Calculated properties

| Crystal | Space group | System | Functional | Remark | Surface energy [J/m²] |
|---|---|---|---|---|---|
| Sc3InN4 | I4/mmm | (100) surface, 4.5 Å film | DFT (LDA) | doubtful: it includes the strain energy of another functional's geometry | 1.3 |
| Al2NiNb(1 0 0) surface | I-4m2 | 7.5 Å thick | MS1 | doubtful: it includes the strain energy of another functional's geometry | 1.9 |
| CuNiSc(1 1 0) surface | I4mm | 4.5 Å thick | hybrid DFT (HSE06) | doubtful: it includes the strain energy of another functional's geometry | 1.2 |
| NiRuTi2Ge2(1 1 0) surface | Pmn2_1 | 9.7 Å thick | hybrid DFT (HSE06) | doubtful: it includes the strain energy of another functional's geometry | 2.0 |
| Zn6NiIrBa2(11-20) surface | R-3m | 13.2 Å thick | hybrid DFT (HSE06) | doubtful: it includes the strain energy of another functional's geometry | 0.9 |
| MoCaBa2O6(0 1 0) surface | C2/m | 11.7 Å thick | hybrid DFT (HSE06) | doubtful: it includes the strain energy of another functional's geometry | 0.9 |
| BaCrS2 | P4/nmm | (100) surface, 6.8 Å film | DFT (PBEsol) | - | 0.7 |
| Mn2NbZr(1 1 0) surface | Fm-3m | 4.4 Å thick | DFT (r2SCAN) | - | 1.5 |
| MoNbCr2N4(11-20) surface | P3m1 | 5.6 Å thick | DFT (PBEsol) | doubtful | 2.6 |
| tetragonal yttrium oxychloride(1 0 0) surface | P4/nmm | 3.9 Å thick | DFT (r2SCAN) | - | 0.4 |
| AgScLa2(1 1 0) surface | P4mm | 5.0 Å thick | PET-OMAD-S (machine-learned potential) | - | 0.7 |
| GaAl4AsSb4 | R3m | (11-20) surface, 8.6 Å film | vdW-DF-cx | doubtful: it includes the strain energy of another functional's geometry | 0.7 |
| RuVBaO6(11-20) surface | P312 | 5.1 Å thick | r2SCAN+D3(BJ)-ATM | not the ground state; doubtful: it includes the strain energy of another functional's geometry | 0.4 |
| HfNi2Ge2(1 0 0) surface | P4/nmm | 3.8 Å thick | DFT (PBEsol) | - | 1.5 |
| InGaAsSb | P4mm | (110) surface, 10.8 Å film | DFT (PBEsol) | - | 0.3 |
| Ru | Fm-3m | (110) surface, 12.0 Å film | AM05 | doubtful: it includes the strain energy of another functional's geometry | 3.3 |
| ZnCa4Ba(1 1 0) surface | P4/mmm | 5.4 Å thick | DFT (LDA) | doubtful: it includes the strain energy of another functional's geometry | 0.5 |
| LuCuO2 | R-3m | (11-20) surface, 6.8 Å film | MACE-MPA-0 (machine-learned potential) | - | 1.0 |
| La2Ni3Si2 | C2/m | (001) surface, 11.9 Å film | DFT (r2SCAN) | - | 1.4 |
| IrYb(1 1 0) surface | Pm-3m | 13.9 Å thick | PET-OMat-S (machine-learned potential) | - | 1.4 |
| lithium monophosphide (LiP) | P2_1/c | (0 1 0) face, 4.9 Å thick | DFT (r2SCAN) | - | 0.6 |
| La2O | P4/mmm | (110) surface, 10.2 Å film | MACE-MPA-0 (machine-learned potential) | - | 0.8 |
| V8N(1 0 0) surface | P4_2/mnm | 17.2 Å thick | r2SCAN+rVV10 | - | 3.2 |
| diiron phosphide (Fe2P) | Pnma | (1 0 0) face, 11.0 Å thick | PET-OMat-S (machine-learned potential) | - | 2.1 |
| Cu8Co(0 0 1) surface | I4/mmm | 5.3 Å thick | MACE-MPA-0 (machine-learned potential) | - | 1.5 |
| Zn3Pd(1 0 0) surface | I4/mmm | 3.7 Å thick | DFT (PBEsol) | - | 1.4 |
| MoSi2-type AlAu2(1 0 1) surface | - | 6.2 Å thick | r2SCAN+SOC | - | 1.3 |
| AlCr4V(1 0 1) surface | P4/mmm | 8.2 Å thick | DFT (r2SCAN) | doubtful: it includes the strain energy of another functional's geometry | 3.4 |
| Zn2ZrMg(1 1 0) surface | Fm-3m | 11.5 Å thick | GAM | doubtful: it includes the strain energy of another functional's geometry | 1.4 |
| CuIrMg3(0 1 0) surface | Cmcm | 16.4 Å thick | PET-OMat-S (machine-learned potential) | - | 0.5 |
| GaIr4Sc5(1 1 0) surface | P4/mmm | 9.1 Å thick | DFT (r2SCAN) | - | 1.7 |
| Mo5W4Ta(1 0 1) surface | P4/mmm | 12.4 Å thick | SG4 | doubtful: it includes the strain energy of another functional's geometry | 3.9 |